Relaxed structures from a DFT study of these cases:
- the reaction AlCl3* + PEt3(g) → AlCl3(PEt3)* at a top Al atom (originally bonded to 3 O) on bare α-Al2O3(0001)
- the reaction AlCl3(PEt3)* + 3 H* (on O) → Al vacancy holding 3 H + AlCl3(PEt3)(g) at a top Al atom (originally bonded to 3 O) on bare α-Al2O3(0001)
- the reaction Al* + 3 HCl(g) + PEt3(g) → Al vacancy holding 3 H + AlCl3(PEt3)(g) at a top Al atom (originally bonded to 3 O) on bare α-Al2O3(0001)
- the etch reaction 1/2 Al2O3(s) + 3 HCl(g) + PEt3(g) → AlCl3(PEt3)(g) + 1.5 H2O(g) of bulk Al2O3 (R-3c)
- a top Al atom (originally bonded to 3 O) carrying 3 Cl (the surface has 3 H on its O atoms) on bare α-Al2O3(0001)
- a top Al atom (originally bonded to 3 O) carrying 3 Cl and 1 PEt3 (the surface has 3 H on its O atoms) on bare α-Al2O3(0001)

They can include metastable forms and reference structures, such as a clean host or a free molecule. Learned potentials proposed many of the starting structures, and made any amorphous part.

A slab (Al56C6Cl3H18O84P), relaxed in r2SCAN+rVV10 with the first 35 atoms held:
168
Lattice="12.5758 0 0 -6.2879 10.891 0 0 0 27.5" pbc="T T F"
Al 0.001 0 6
Al 8.085 1.556 6
Al 3.594 3.112 6
Al -0.897 4.668 6
Al 7.187 6.224 6
Al 2.696 7.78 6
Al -1.796 9.335 6
O 11.002 0.59 6.137
O 1.299 1.069 6.137
O 3.871 1.453 6.137
O 6.511 2.146 6.137
O 9.383 2.625 6.137
O -0.621 3.009 6.137
O 2.019 3.702 6.137
O 4.892 4.181 6.137
O 7.464 4.565 6.137
O -2.472 5.258 6.137
O 0.401 5.737 6.137
O 2.972 6.121 6.137
O 5.612 6.814 6.137
O -4.091 7.293 6.137
O -1.519 7.677 6.137
O 1.121 8.369 6.137
O 3.994 8.848 6.137
O 6.565 9.233 6.137
O -3.37 9.925 6.137
O -0.498 10.404 6.137
O 2.074 10.789 6.137
Al 5.391 1.038 7.002
Al 0.899 2.594 7.002
Al 8.984 4.149 7.002
Al 4.492 5.705 7.002
Al 0.001 7.261 7.002
Al -4.491 8.817 7.002
Al 3.594 10.373 7.002
Al 2.692 0.524 7.28
Al 10.782 2.077 7.288
Al 6.292 3.635 7.285
Al 1.797 5.187 7.285
Al -2.696 6.736 7.285
Al 5.387 8.297 7.286
Al 0.903 9.849 7.283
O 4.276 0.049 8.288
O 6.796 0.563 8.284
O 9.605 0.925 8.28
O -0.21 1.618 8.28
O 2.313 2.111 8.284
O 5.095 2.482 8.271
O 7.855 3.163 8.304
O 10.373 3.673 8.277
O 0.61 4.048 8.279
O 3.375 4.738 8.269
O 5.89 5.226 8.272
O 8.686 5.606 8.293
O -1.115 6.293 8.277
O 1.397 6.794 8.277
O 4.204 7.162 8.278
O 6.976 7.84 8.279
O -3.087 8.34 8.28
O -0.288 8.729 8.293
O 2.486 9.396 8.281
O 5.014 9.893 8.301
O -4.777 10.264 8.282
Al 0.018 0.017 9.195
Al 8.111 1.539 9.195
Al 3.591 3.138 9.172
Al -0.908 4.669 9.168
Al 7.165 6.215 9.186
Al 2.698 7.777 9.181
Al -1.802 9.32 9.199
Al 5.388 1.042 9.492
Al -4.495 8.804 9.526
Al 0.896 2.601 9.609
Al 8.968 4.149 9.635
Al 4.483 5.712 9.611
Al 0.012 7.264 9.583
Al 3.611 10.36 9.589
O -0.641 3.225 10.448
O 4.7 4.079 10.446
O 8.4 0.101 10.482
O 11.198 0.47 10.492
O 1.115 0.969 10.465
O 3.932 1.623 10.507
O 6.613 1.995 10.536
O 9.182 2.506 10.47
O 2.211 3.587 10.452
O 7.452 4.796 10.49
O -2.293 5.151 10.469
O 0.21 5.654 10.477
O 2.96 6.337 10.459
O 5.79 6.705 10.458
O 8.304 7.234 10.507
O -1.492 7.899 10.479
O 1.294 8.267 10.488
O 3.819 8.752 10.49
O 6.639 9.403 10.543
O -3.236 9.774 10.505
O -0.682 10.376 10.523
Al 10.793 2.076 11.442
Al 2.676 0.538 11.514
Al 6.261 3.68 11.508
Al 1.792 5.174 11.469
Al -2.687 6.715 11.459
Al 5.378 8.264 11.516
Al 0.937 9.859 11.512
Al -0.923 4.664 11.747
Al 0.012 0.047 11.811
Al 8.131 1.594 11.81
Al 3.589 3.144 11.758
Al 7.132 6.19 11.784
Al 2.705 7.755 11.764
Al -1.802 9.317 11.815
Al 5.415 1.044 12.116
Al -4.517 8.819 12.286
O 6.974 0.468 12.595
O 9.646 1.143 12.648
O -0.366 1.589 12.649
O 2.467 2.029 12.605
O 5.111 2.681 12.581
O 7.676 3.128 12.614
O 10.492 3.553 12.57
O 0.6 4.24 12.581
O 3.181 4.644 12.613
O 8.697 5.753 12.592
O -1.31 6.185 12.634
O 1.578 6.657 12.631
O 4.21 7.334 12.627
O 6.786 7.73 12.619
O -2.946 8.198 12.608
O -0.265 8.908 12.631
O 2.311 9.287 12.641
O 5.179 9.79 12.63
O -4.754 10.481 12.625
O -2.172 10.887 12.565
H 8.386 3.787 12.681
O 5.993 5.129 12.651
Al 0.003 7.244 12.729
Al 3.602 10.365 12.755
Al 0.939 2.634 13.046
Al 4.44 5.703 13.082
H 10.601 3.273 13.479
H 8.848 6.077 13.482
H 3.605 0.81 14.499
H 6.01 2.753 14.45
H -0.624 10.346 14.899
H -2.066 9.38 15.093
H 6.768 1.452 15.339
Cl 1.195 3.034 15.403
Cl 4.061 5.65 15.411
C 3.895 0.559 15.524
C 6.239 2.402 15.461
C -1.505 10.209 15.527
H 7.968 3.647 15.59
H 2.964 0.393 16.076
C 7.095 3.423 16.204
Al 3.092 3.835 16.214
P 4.653 2.033 16.259
H 6.561 4.361 16.366
H -1.188 9.925 16.534
H 7.442 3.055 17.171
H 5.92 0.999 17.994
C 5.028 1.633 18.006
Cl 2.61 4.398 18.194
H -2.632 10.867 18.321
H 5.307 2.568 18.498
C 3.882 0.953 18.747
H 2.974 1.558 18.721
H 4.15 0.807 19.794

A slab (Al56C6Cl3H18O84P), relaxed in r2SCAN+rVV10 with the first 35 atoms held:
168
Lattice="12.5758 0 0 -6.2879 10.891 0 0 0 27.5" pbc="T T F"
Al 0.001 0 6
Al 8.085 1.556 6
Al 3.594 3.112 6
Al -0.897 4.668 6
Al 7.187 6.224 6
Al 2.696 7.78 6
Al -1.796 9.335 6
O 11.002 0.59 6.137
O 1.299 1.069 6.137
O 3.871 1.453 6.137
O 6.511 2.146 6.137
O 9.383 2.625 6.137
O -0.621 3.009 6.137
O 2.019 3.702 6.137
O 4.892 4.181 6.137
O 7.464 4.565 6.137
O -2.472 5.258 6.137
O 0.401 5.737 6.137
O 2.972 6.121 6.137
O 5.612 6.814 6.137
O -4.091 7.293 6.137
O -1.519 7.677 6.137
O 1.121 8.369 6.137
O 3.994 8.848 6.137
O 6.565 9.233 6.137
O -3.37 9.925 6.137
O -0.498 10.404 6.137
O 2.074 10.789 6.137
Al 5.391 1.038 7.002
Al 0.899 2.594 7.002
Al 8.984 4.149 7.002
Al 4.492 5.705 7.002
Al 0.001 7.261 7.002
Al -4.491 8.817 7.002
Al 3.594 10.373 7.002
Al 2.691 0.524 7.279
Al 10.783 2.078 7.289
Al 6.292 3.636 7.283
Al 1.796 5.188 7.284
Al -2.695 6.735 7.284
Al 5.388 8.297 7.287
Al 0.904 9.849 7.282
O 4.275 0.049 8.29
O 6.795 0.563 8.282
O 9.607 0.926 8.281
O -0.21 1.618 8.279
O 2.315 2.11 8.285
O 5.093 2.481 8.273
O 7.855 3.162 8.301
O 10.372 3.672 8.279
O 0.611 4.047 8.278
O 3.375 4.739 8.268
O 5.889 5.225 8.273
O 8.685 5.606 8.289
O -1.113 6.295 8.274
O 1.399 6.796 8.276
O 4.206 7.162 8.28
O 6.976 7.84 8.279
O -3.087 8.341 8.279
O -0.287 8.732 8.293
O 2.488 9.396 8.283
O 5.015 9.892 8.303
O -4.779 10.263 8.282
Al 0.015 0.02 9.196
Al 8.113 1.54 9.187
Al 3.586 3.141 9.171
Al -0.905 4.669 9.173
Al 7.166 6.214 9.187
Al 2.699 7.777 9.184
Al -1.803 9.32 9.2
Al 5.386 1.041 9.486
Al -4.493 8.804 9.522
Al 0.891 2.599 9.614
Al 8.977 4.148 9.635
Al 4.485 5.714 9.608
Al 0.014 7.264 9.581
Al 3.616 10.36 9.596
O 4.7 4.077 10.443
O 8.392 0.096 10.476
O 11.197 0.467 10.498
O 1.118 0.964 10.464
O 3.938 1.619 10.524
O 6.613 1.997 10.526
O 9.167 2.507 10.484
O -0.638 3.223 10.452
O 2.217 3.581 10.451
O 7.457 4.791 10.485
O -2.292 5.165 10.454
O 0.215 5.656 10.47
O 2.963 6.335 10.459
O 5.794 6.693 10.465
O 8.307 7.233 10.503
O -1.489 7.909 10.474
O 1.295 8.265 10.492
O 3.823 8.746 10.496
O -3.237 9.776 10.507
O -0.684 10.384 10.531
O 6.646 9.392 10.554
Al -2.676 6.725 11.445
Al 2.666 0.539 11.524
Al 10.788 2.091 11.498
Al 6.257 3.676 11.465
Al 1.793 5.172 11.466
Al 5.385 8.249 11.523
Al 0.937 9.85 11.517
Al 0.007 0.042 11.809
Al 8.131 1.559 11.788
Al 3.582 3.137 11.768
Al -0.924 4.664 11.751
Al 7.159 6.168 11.794
Al 2.714 7.748 11.768
Al -1.805 9.322 11.821
Al 5.407 1.038 12.092
Al -4.524 8.815 12.264
O 4.112 -0.001 12.576
O 6.964 0.462 12.592
O 9.63 1.125 12.647
O -0.369 1.577 12.641
O 2.45 2.035 12.623
O 5.121 2.68 12.582
O 7.711 3.129 12.569
O -2.037 3.556 12.611
O 0.609 4.244 12.566
O 3.187 4.643 12.609
O 8.733 5.758 12.592
O -1.304 6.198 12.618
O 1.584 6.656 12.634
O 4.217 7.317 12.639
O 6.796 7.711 12.622
O -2.951 8.203 12.601
O -0.267 8.909 12.638
O 2.315 9.281 12.645
O 5.185 9.775 12.637
O -4.758 10.474 12.628
H 9.632 3.887 12.698
O 6.016 5.102 12.658
Al 0.011 7.246 12.73
Al 3.611 10.354 12.77
Al 0.909 2.641 13.057
Al 4.458 5.683 13.077
H 7.422 3.168 13.481
H 8.891 6.115 13.469
H 3.308 0.67 14.469
H 5.776 2.364 14.535
H -1.109 10.014 14.998
H -2.641 9.186 15.086
H 6.417 0.985 15.415
Cl 1.074 3.094 15.405
Cl 4.148 5.473 15.429
C 3.489 0.389 15.512
C 5.983 1.981 15.541
C -2.038 9.958 15.566
H 7.873 2.991 15.781
H 2.51 0.318 15.995
Al 3.007 3.754 16.221
P 4.347 1.777 16.3
C 6.922 2.906 16.312
H 6.509 3.911 16.414
H -1.818 9.642 16.589
H 7.147 2.525 17.31
C 4.631 1.322 18.049
H 5.442 0.587 18.055
Cl 2.588 4.359 18.204
H -3.232 10.732 18.292
H 4.999 2.214 18.561
C 3.389 0.775 18.746
H 2.565 1.488 18.709
H 3.608 0.578 19.795

A slab (Al56C6Cl3H18O84P), relaxed in r2SCAN+rVV10 with the first 35 atoms held:
168
Lattice="12.5758 0 0 -6.2879 10.891 0 0 0 27.5" pbc="T T F"
Al 0.001 0 6
Al 8.085 1.556 6
Al 3.594 3.112 6
Al -0.897 4.668 6
Al 7.187 6.224 6
Al 2.696 7.78 6
Al -1.796 9.335 6
O 11.002 0.59 6.137
O 1.299 1.069 6.137
O 3.871 1.453 6.137
O 6.511 2.146 6.137
O 9.383 2.625 6.137
O -0.621 3.009 6.137
O 2.019 3.702 6.137
O 4.892 4.181 6.137
O 7.464 4.565 6.137
O -2.472 5.258 6.137
O 0.401 5.737 6.137
O 2.972 6.121 6.137
O 5.612 6.814 6.137
O -4.091 7.293 6.137
O -1.519 7.677 6.137
O 1.121 8.369 6.137
O 3.994 8.848 6.137
O 6.565 9.233 6.137
O -3.37 9.925 6.137
O -0.498 10.404 6.137
O 2.074 10.789 6.137
Al 5.391 1.038 7.002
Al 0.899 2.594 7.002
Al 8.984 4.149 7.002
Al 4.492 5.705 7.002
Al 0.001 7.261 7.002
Al -4.491 8.817 7.002
Al 3.594 10.373 7.002
Al 2.691 0.524 7.28
Al 10.782 2.077 7.289
Al 6.292 3.634 7.284
Al 1.797 5.187 7.284
Al -2.695 6.736 7.284
Al 5.387 8.297 7.286
Al 0.904 9.85 7.283
O 4.273 0.047 8.289
O 6.793 0.564 8.286
O 9.605 0.929 8.283
O -0.211 1.619 8.278
O 2.313 2.11 8.282
O 5.094 2.481 8.272
O 7.855 3.162 8.307
O 10.372 3.672 8.278
O 0.611 4.049 8.276
O 3.375 4.739 8.267
O 5.89 5.223 8.271
O 8.685 5.605 8.292
O -1.114 6.294 8.275
O 1.399 6.797 8.275
O 4.207 7.163 8.278
O 6.977 7.837 8.279
O -3.088 8.338 8.281
O -0.288 8.73 8.291
O 2.488 9.399 8.281
O 5.016 9.894 8.302
O -4.779 10.261 8.282
Al 0.016 0.022 9.196
Al 8.11 1.539 9.2
Al 3.587 3.138 9.17
Al -0.906 4.667 9.164
Al 7.163 6.209 9.182
Al 2.701 7.782 9.181
Al -1.8 9.321 9.199
Al 5.383 1.041 9.494
Al -4.495 8.801 9.52
Al 0.895 2.599 9.612
Al 8.971 4.147 9.634
Al 4.482 5.714 9.608
Al 0.018 7.268 9.58
Al 3.615 10.367 9.597
O -0.633 3.228 10.448
O 2.216 3.588 10.445
O 4.695 4.079 10.439
O 8.395 0.106 10.478
O 11.198 0.472 10.499
O 1.115 0.963 10.46
O 3.924 1.618 10.509
O 6.608 2 10.539
O 9.176 2.519 10.494
O 7.455 4.789 10.497
O -2.292 5.158 10.461
O 0.22 5.657 10.467
O 2.963 6.342 10.456
O 5.793 6.699 10.457
O 8.308 7.221 10.511
O -1.49 7.902 10.471
O 1.296 8.271 10.488
O 3.823 8.752 10.49
O -3.244 9.764 10.513
O -0.688 10.375 10.524
O 6.647 9.389 10.554
Al -2.67 6.718 11.436
Al 2.664 0.54 11.523
Al 10.79 2.1 11.497
Al 6.227 3.67 11.489
Al 1.808 5.182 11.464
Al 5.382 8.26 11.522
Al 0.936 9.862 11.512
Al -0.879 4.67 11.733
Al 0.006 0.051 11.812
Al 8.128 1.597 11.815
Al 3.564 3.138 11.761
Al 7.139 6.18 11.775
Al 2.712 7.762 11.765
Al -1.807 9.314 11.818
Al 5.403 1.041 12.125
Al -4.521 8.822 12.251
O 6.966 0.467 12.591
O -0.366 1.589 12.64
O 2.442 2.031 12.612
O 5.081 2.678 12.579
O 7.604 3.099 12.637
O -1.977 3.571 12.633
O 0.634 4.249 12.566
O 3.192 4.651 12.604
O 6.003 5.121 12.648
O 8.713 5.703 12.624
O -1.302 6.192 12.612
O 1.585 6.666 12.63
O 4.216 7.33 12.629
O 6.802 7.715 12.618
O -2.956 8.181 12.598
O -0.267 8.909 12.633
O 2.315 9.294 12.64
O 5.18 9.786 12.633
O -4.76 10.476 12.626
O -2.182 10.881 12.57
O 9.634 1.147 12.652
H 9.778 4.06 12.744
Al 0.011 7.248 12.739
Al 3.607 10.373 12.77
H 8.104 3.871 12.914
Al 0.915 2.646 13.073
Al 4.451 5.7 13.086
H 8.855 6.138 13.472
H 3.538 0.78 14.497
H 5.988 2.652 14.47
H -0.733 10.264 14.924
H -2.201 9.334 15.1
H 6.703 1.331 15.369
Cl 1.171 3.07 15.414
Cl 4.096 5.615 15.413
C 3.808 0.522 15.527
C 6.2 2.296 15.482
C -1.625 10.15 15.541
H 7.99 3.453 15.653
H 2.866 0.381 16.066
C 7.08 3.292 16.232
Al 3.087 3.819 16.217
P 4.597 1.975 16.27
H 6.588 4.259 16.35
H -1.327 9.859 16.552
H 7.372 2.933 17.22
H 5.823 0.907 18.014
C 4.947 1.564 18.019
Cl 2.632 4.4 18.199
H -2.758 10.832 18.318
H 5.244 2.491 18.514
C 3.777 0.912 18.748
H 2.885 1.54 18.714
H 4.032 0.758 19.797

A slab (Al56C6Cl3H18O84P), relaxed in r2SCAN+rVV10 with the first 35 atoms held:
168
Lattice="12.5758 0 0 -6.2879 10.891 0 0 0 27.5" pbc="T T F"
Al 0.001 0 6
Al 8.085 1.556 6
Al 3.594 3.112 6
Al -0.897 4.668 6
Al 7.187 6.224 6
Al 2.696 7.78 6
Al -1.796 9.335 6
O 11.002 0.59 6.137
O 1.299 1.069 6.137
O 3.871 1.453 6.137
O 6.511 2.146 6.137
O 9.383 2.625 6.137
O -0.621 3.009 6.137
O 2.019 3.702 6.137
O 4.892 4.181 6.137
O 7.464 4.565 6.137
O -2.472 5.258 6.137
O 0.401 5.737 6.137
O 2.972 6.121 6.137
O 5.612 6.814 6.137
O -4.091 7.293 6.137
O -1.519 7.677 6.137
O 1.121 8.369 6.137
O 3.994 8.848 6.137
O 6.565 9.233 6.137
O -3.37 9.925 6.137
O -0.498 10.404 6.137
O 2.074 10.789 6.137
Al 5.391 1.038 7.002
Al 0.899 2.594 7.002
Al 8.984 4.149 7.002
Al 4.492 5.705 7.002
Al 0.001 7.261 7.002
Al -4.491 8.817 7.002
Al 3.594 10.373 7.002
Al 2.698 0.517 7.283
Al 10.776 2.077 7.281
Al 6.292 3.631 7.285
Al 1.798 5.185 7.278
Al -2.701 6.743 7.288
Al 5.393 8.295 7.283
Al 0.901 9.858 7.286
O 4.284 0.06 8.284
O 6.792 0.549 8.289
O 9.591 0.921 8.279
O -0.225 1.621 8.274
O 2.291 2.122 8.271
O 5.102 2.488 8.276
O 7.875 3.174 8.271
O 10.383 3.668 8.276
O 0.601 4.062 8.29
O 3.372 4.732 8.268
O 5.892 5.23 8.27
O 8.703 5.602 8.273
O -1.106 6.29 8.283
O 1.403 6.79 8.286
O 4.206 7.156 8.278
O 6.977 7.842 8.277
O -3.073 8.348 8.307
O -0.284 8.72 8.295
O 2.471 9.381 8.298
O 4.986 9.889 8.278
O -4.769 10.268 8.289
Al 8.089 1.559 9.17
Al 3.587 3.116 9.152
Al -0.929 4.666 9.183
Al 7.197 6.22 9.171
Al 2.714 7.761 9.194
Al -1.783 9.357 9.206
Al 6.276 10.882 9.159
Al 0.003 7.262 9.518
Al 5.407 1.05 9.613
Al 0.878 2.621 9.573
Al 8.983 4.144 9.626
Al 4.502 5.701 9.577
Al -4.485 8.803 9.612
Al 3.581 10.361 9.588
O 1.071 0.982 10.425
O 3.857 1.634 10.44
O 6.726 2.048 10.437
O 4.702 4.072 10.44
O 7.46 4.776 10.447
O 8.376 0.09 10.492
O 11.166 0.464 10.484
O 9.205 2.507 10.465
O -0.622 3.231 10.471
O 2.192 3.584 10.465
O -2.28 5.135 10.466
O 0.23 5.695 10.526
O 2.998 6.319 10.474
O 5.787 6.691 10.465
O 8.317 7.181 10.459
O -1.453 7.873 10.522
O 1.239 8.225 10.545
O 3.799 8.743 10.492
O 6.568 9.445 10.457
O -3.149 9.85 10.509
O -0.717 10.345 10.554
Al 2.6 0.551 11.3
Al 10.776 2.068 11.437
Al 6.294 3.624 11.405
Al 1.824 5.158 11.504
Al -2.701 6.729 11.494
Al 5.418 8.271 11.473
Al 0.895 9.899 11.532
Al 3.628 3.072 11.722
Al 8.117 1.583 11.753
Al -0.918 4.664 11.784
Al 7.203 6.181 11.753
Al 2.718 7.764 11.798
Al -1.788 9.375 11.844
Al 6.297 10.869 11.754
Al 0.026 7.252 12.217
O 2.506 1.935 12.544
O 5.149 2.639 12.505
O -4.698 10.453 12.537
O 6.993 0.486 12.626
O 9.632 1.145 12.635
O -0.37 1.522 12.618
O 7.712 3.137 12.572
O 10.508 3.549 12.588
O 0.621 4.198 12.629
O 3.215 4.582 12.622
O 6.064 5.079 12.605
O 8.723 5.806 12.622
O -1.282 6.207 12.583
O 1.586 6.644 12.606
O 4.237 7.339 12.638
O 6.802 7.721 12.581
O -2.946 8.257 12.599
O -0.255 8.903 12.622
O 2.314 9.303 12.642
O 5.194 9.767 12.634
H 8.923 4.861 12.705
Al 3.617 10.371 12.747
Al 0.956 2.554 12.849
Al 4.497 5.675 12.772
Al -4.529 8.79 13.008
Al 5.546 1.155 13.242
O -2.054 10.808 13.168
H 7.429 3.215 13.485
H 10.572 3.268 13.5
H -2.247 7.156 14.711
H 0.494 8.829 14.691
Al -2.751 10.646 14.799
H 7.87 0.053 15.155
Cl -4.383 9.062 15.23
H -0.687 6.597 15.286
Cl 5.729 1.669 15.351
C -1.711 6.813 15.594
Cl 2.397 1.363 15.659
C 0.566 9.116 15.743
H 2.626 9.662 15.79
H -2.163 5.869 15.906
C 1.661 10.164 15.909
H 0.824 8.214 16.308
P -1.154 9.484 16.288
C -1.751 7.813 16.745
H 1.656 10.639 16.891
H -2.764 7.924 17.14
H -1.117 7.475 17.569
H 5.692 0.444 17.674
C -1.066 10.375 17.888
H -2.097 10.601 18.177
H 0.661 9.312 18.69
C -0.33 9.641 19.006
H -0.881 8.768 19.353
H -0.199 10.307 19.86

A slab (Al56C6Cl3H18O84P), relaxed in r2SCAN+rVV10 with the first 35 atoms held:
168
Lattice="12.5758 0 0 -6.2879 10.891 0 0 0 27.5" pbc="T T F"
Al 0.001 0 6
Al 8.085 1.556 6
Al 3.594 3.112 6
Al -0.897 4.668 6
Al 7.187 6.224 6
Al 2.696 7.78 6
Al -1.796 9.335 6
O 11.002 0.59 6.137
O 1.299 1.069 6.137
O 3.871 1.453 6.137
O 6.511 2.146 6.137
O 9.383 2.625 6.137
O -0.621 3.009 6.137
O 2.019 3.702 6.137
O 4.892 4.181 6.137
O 7.464 4.565 6.137
O -2.472 5.258 6.137
O 0.401 5.737 6.137
O 2.972 6.121 6.137
O 5.612 6.814 6.137
O -4.091 7.293 6.137
O -1.519 7.677 6.137
O 1.121 8.369 6.137
O 3.994 8.848 6.137
O 6.565 9.233 6.137
O -3.37 9.925 6.137
O -0.498 10.404 6.137
O 2.074 10.789 6.137
Al 5.391 1.038 7.002
Al 0.899 2.594 7.002
Al 8.984 4.149 7.002
Al 4.492 5.705 7.002
Al 0.001 7.261 7.002
Al -4.491 8.817 7.002
Al 3.594 10.373 7.002
Al 2.695 0.52 7.286
Al 10.776 2.071 7.287
Al 6.288 3.624 7.283
Al 1.802 5.187 7.283
Al -2.693 6.745 7.278
Al 5.383 8.302 7.28
Al 0.904 9.856 7.283
O 4.274 0.071 8.279
O 6.785 0.563 8.276
O 9.592 0.933 8.27
O -0.208 1.627 8.278
O 2.302 2.125 8.294
O 5.103 2.487 8.281
O 7.867 3.18 8.295
O 10.388 3.679 8.292
O 0.614 4.053 8.291
O 3.371 4.716 8.292
O 5.894 5.211 8.271
O 8.699 5.598 8.277
O -1.117 6.288 8.287
O 1.396 6.785 8.278
O 4.197 7.143 8.262
O 6.984 7.844 8.272
O -3.089 8.338 8.296
O -0.288 8.719 8.277
O 2.474 9.393 8.272
O 4.996 9.892 8.264
O -4.776 10.277 8.286
Al 7.18 6.216 9.097
Al 8.085 1.543 9.182
Al 3.61 3.099 9.198
Al -0.893 4.675 9.173
Al 2.705 7.781 9.177
Al -1.789 9.366 9.175
Al 6.273 10.887 9.171
Al 5.402 1.042 9.592
Al 0.896 2.599 9.564
Al 8.976 4.122 9.618
Al 4.452 5.693 9.601
Al 0.034 7.275 9.562
Al -4.495 8.834 9.604
Al 3.58 10.365 9.613
O 8.346 0.106 10.447
O 11.196 0.476 10.43
O 5.771 6.727 10.384
O -1.484 7.912 10.446
O 3.802 8.73 10.429
O 1.116 1.011 10.501
O 3.895 1.658 10.501
O 6.682 2.035 10.489
O 9.202 2.501 10.459
O -0.621 3.225 10.489
O 2.158 3.586 10.542
O 4.71 4.076 10.479
O 7.495 4.794 10.526
O -2.333 5.154 10.502
O 0.18 5.674 10.505
O 2.945 6.326 10.457
O 8.307 7.134 10.483
O 1.283 8.259 10.486
O 6.569 9.437 10.452
O -3.183 9.809 10.474
O -0.691 10.322 10.502
Al -2.628 6.823 11.275
Al 10.742 2.002 11.437
Al 2.686 0.513 11.497
Al 6.324 3.621 11.501
Al 1.816 5.214 11.518
Al 5.35 8.335 11.452
Al 0.929 9.847 11.507
Al 7.009 6.245 11.588
Al 8.128 1.502 11.77
Al 3.631 3.146 11.802
Al -0.958 4.665 11.759
Al 2.71 7.8 11.768
Al -1.84 9.335 11.784
Al 6.259 10.876 11.763
Al 0.919 2.608 12.504
O 4.242 7.329 12.549
O 6.964 0.436 12.634
O 9.638 1.062 12.598
O -0.409 1.551 12.599
O 2.499 2.013 12.632
O 7.723 3.057 12.612
H 8.564 3.538 12.638
O 10.448 3.55 12.593
O 0.574 4.272 12.633
O 6.099 5.131 12.614
O -1.418 6.201 12.604
O 1.562 6.684 12.636
O 6.826 7.665 12.589
O -3.027 8.148 12.583
O -0.317 8.889 12.627
O 2.339 9.328 12.598
O 5.147 9.768 12.582
O -4.778 10.452 12.586
Al 5.385 1.021 12.712
O 5.153 2.697 12.651
O 3.25 4.682 12.657
Al -0.036 7.225 12.689
O -2.216 10.84 12.664
Al 4.541 5.738 13.087
Al -4.565 8.821 13.067
Al 3.619 10.339 13.232
H 10.679 3.208 13.461
H 8.862 4.975 14.11
H 7.42 4.329 14.847
H -2.449 7.129 14.817
H 9.192 2.605 14.859
O -5.134 8.915 14.851
H -5.507 9.802 14.972
C 8.452 4.615 15.06
Cl 4.92 6.283 15.368
Cl 3.874 10.274 15.387
C 9.265 3.429 15.571
H 10.321 3.68 15.707
Al 6.645 7.635 15.805
C -2.495 6.877 15.883
H -1.734 6.109 16.059
P 8.455 6.087 16.128
H 8.89 3.054 16.523
H -1.285 8.547 16.508
H -3.015 8.87 16.582
C -2.254 8.108 16.751
H 6.949 3.908 17.504
Cl 6.25 8.421 17.723
H -2.25 7.863 17.814
C 8.385 5.515 17.858
H 9.27 4.895 18.028
H 6.229 5.406 18.099
C 7.099 4.754 18.176
H 8.471 6.4 18.491
H 7.137 4.368 19.195
